Calculated properties

According to r2SCAN + dilute-defect thermodynamics, Al3Ni5 (No. 65) (0.2 at.% excess Ni, with the a axis shorter than b) (remark: this method missed its lab check on diffusion in compounds; a lower path may exist; a lower form of the defect may exist) has a Q_eff ∥ b (300 °C, Ni antisite-vacancy pair, formation + migration) of 3.34 eV.